First-principles data

Compound  Space group  Method  Remark  E_form [eV atom⁻¹]
CoPtNi2Si4  Pm  DFT (r2SCAN)  doubtful: it includes the strain energy of another functional's geometry  -0.52